r²SCAN+rVV10 predicts that AmCdCsTe3 (No. 63) has a size of the spin moment per americium atom with spin-orbit interaction included of 6.02 Bohr magnetons and a total spin mag. moment incl. SO coupling of 5.89 μB per formula unit.

r2SCAN predicts that TiBiGeO6 (No. 163) has a reflectance at a wavelength of 450 nm of 25 %, a reflectance at a wavelength of 550 nm of 20 %, a reflectance at a wavelength of 633 nm of 20 % and a reflectance at a wavelength of 650 nm of 20 %.

r²SCAN+U gives Li2CrVP4O14 (No. 1) an electron effective mass along a direction 13° from [100] of 22 m₀.

r²SCAN+rVV10 gives C18H8Cl2CuI2N2O2 (No. 14) an average volume of chlorine atoms by Bader partitioning of 29.2 Å^3.

r²SCAN with spin–orbit coupling predicts that PbNaRb3O4 (No. 14) has an energy separation of the spin-split valence bands of 0.00 meV, a valence-band spin-splitting constant of 0.00 eV Å, a spin splitting of the conduction band of 0.00 meV and a linear spin-splitting coefficient of the conduction band of 0.00 eV Å.

r²SCAN+U shifted to the HSE06 gap gives La2ZnMnO6 (P21/c) a direct-transition absorption onset at α = 1 × 10⁴ cm⁻¹ of 3.59 eV, a theoretical onset–gap separation (E_onset − E_gap) of 0.12 eV, a direct-transition absorption onset at α = 10 × 10⁴ cm⁻¹ of 3.88 eV, an α_direct at λ = 589 nm of 0.00 per μm and a photovoltaic efficiency limit of a 0.5 μm film from direct optical transitions of 0.9 %.

r2SCAN predicts that VCoIr (P63/mmc) has an average volume per atom of 12.5 A^3/atom.

r2SCAN predicts that GaInPtCa (No. 36) has an average volume of calcium atoms by Bader partitioning of 13.8 Å^3, an average volume of platinum atoms by Bader partitioning of 27.0 Å^3, an average volume of indium atoms by Bader partitioning of 23.4 Å^3 and an average volume of gallium atoms by Bader partitioning of 19.1 Å^3.